α-MnMoO4-type CrVO4 (C2/m) by r2SCAN+U -> relative volume change on filling with lithium 7.2 %, mean lithium intercalation potential 2.02 V, energy above the convex hull of competing phases when fully loaded with lithium 151 meV per atom, number of Li atoms inserted per formula unit 1, average binding energy of interstitial Li 2.02 eV
Ni4 O8 Sr1 (R3̄m) by r2SCAN+U -> relative volume change on filling with lithium -6.1 %, mean lithium intercalation potential 3.14 V, energy above the convex hull of competing phases when fully loaded with lithium 84 meV per atom, number of Li atoms inserted per formula unit 2, average binding energy of interstitial Li 3.14 eV
O4 Ti1 V2 (Fd3̄m) by r2SCAN+U -> relative volume change on filling with lithium 24.2 %, mean lithium intercalation potential -0.18 V, energy above the convex hull of competing phases when fully loaded with lithium 355 meV per atom, number of Li atoms inserted per formula unit 2, average binding energy of interstitial Li -0.18 eV